out-diffusion of nitrogen at the (0001) face of titanium, 1.9 × 10¹⁴ N atoms/cm², migration from the most favorable site 2.15–4.3 Å deep to the most favorable one no deeper than 2.15 Å by r2SCAN+rVV10 on rescaled rev-vdW-DF2 geometries (remark: the same calculation in rev-vdW-DF2 missed its lab check; magnetic, but relaxed without spin) => overall barrier (without zero-point energy) 2.37 eV
vitreous SrTiO3, reaction Sr-O + NH3 → Sr-NH2 + H-O of one molecule with one Sr-O bond, for one 2.41 Å bond chosen for a low-energy transition state, attacked Sr bonded to 7 O, leaving O bonded to 2 Ti and 1 Sr at 106° and 159° to that bond by PBE0-D3(BJ) on r2SCAN+rVV10 geometries (remark: barely checked against measurements; a learned potential made the glass; other bonds change too; probably about 0.2 eV too low, to judge by coupled cluster on molecules; the search is unsure in glasses with a metal; the attacked bond doesn't fully break) => transition-state energy (relative to the free gas and the empty glass) 0.37 eV
GaAs in F-43m, Au on Ga's site at the perfect screw dislocation, Burgers vector 1/2⟨110⟩, line along ⟨110⟩, core structure: glide set, reconstructed with a double period, one defect per 16.0 Å of line by dielectric-dependent r2SCAN hybrid on r2SCAN geometries (remark: the same calculation in r2SCAN missed its lab check in Si) => binding energy to the dislocation (positive if they attract, Fermi level at mid-gap, charge 0 at the core and -1 in the bulk) 1.09 eV
a (101) superlattice of rutile TiO2 and GeO2, 3 and 1 cation planes in turn, stress-free, space group P21/c, the ideal rutile cell's axes by PBEsol (remark: the same calculation in PBEsol on the r2SCAN+rVV10 structure missed its lab check) => optical permittivity along a 6.33, optical permittivity along b 6.43, optical permittivity along c 7.47
the intermediate in the aqueous cleavage of the Si-O bond of Si(OSiH3)(CH3)2-OSiH3 (a cluster model of a low-k organosilicate) by HF2⁻ with NH4⁺, 3 further explicit waters, etchant at 1 mol/L, its parts already together, associative path; at this point: adduct by ωB97M-V/SMD//B3LYP-D4 => Si-O Wiberg bond order (bond to the leaving group) 0.42, intrinsic atomic orbital charge on the central Si 1.67 e, intrinsic atomic orbital charge on the leaving O -0.95 e, Si-F Wiberg bond order (new bond) 0.40
the aqueous cleavage of the Si-O bond of Si(OH)3-OSi(OH)3 (a cluster model of SiO2) by H3PO4, no further explicit waters, etchant at 1 mol/L, an alternative to the lowest path found, associative path by LC-ωPBE-D3(BJ)/SMD//B3LYP-D4 (remark: this method missed its lab check) => Gibbs energy barrier at 25 °C (largest rise from the reactants or any minimum reached first) 88.8 kJ/mol
Ga-Zn-O in the amorphous phase (Ga:Zn at. ratio 5:1), H that isn't a hydroxyl's at an O vacancy holding one H (charge 0; with one electron trapped on metals) by r²SCAN (remark: not checked against measurements; a learned potential made the glass; such forms are almost never the stable ones; some sites may ionize in a larger cell; some sites aren't minima in HSE06) => isotropic ¹H hyperfine coupling (mean over 32 sites) 96 MHz, isotropic ¹H hyperfine coupling (lowest of 32 sites) -1.0 MHz, isotropic ¹H hyperfine coupling (highest of 32 sites) 281 MHz, scatter (1σ) of the isotropic ¹H hyperfine coupling (over 32 sites) 85 MHz, isotropic ¹H hyperfine coupling (mean over the 5 sites where it's bonded to 1 Ga) 28 MHz, isotropic ¹H hyperfine coupling (mean over the 16 sites where it's bonded to 2 Ga) 101 MHz
a regular N atom near the interface of Si4O5N2 on Si(001), 0.1 Å into the amorphous Si4O5N2 from interface 2, total charge +1, reaction: H in a bond of the channel → H on the interface's N by r2SCAN + harmonic transition-state theory (remark: one path at one site in one model; the reactants have a lower arrangement; only H's modes are counted; no tunnelling; not checked against measurements) => kinetic isotope effect on the forward rate, hydrogen over deuterium (at 125 °C) 1.9, kinetic isotope effect on the forward rate, hydrogen over deuterium (at 400 °C) 1.6